monoclinic zirconium oxide, defect pair of carbon on the oxygen site and hafnium on the zirconium site, charge -1, spin 1/2, on the O site with 4 Zr at a mean 2.21 Å, about C1 symmetry, nucleus: O with 4 Zr at 2.13 to 2.32 Å, 2.7 Å from the atom with the most spin
functional: hybrid DFT (HSE06)
remark: this charge is never the stable one
net p spin on the atom (in its PAW sphere): 0.025 electrons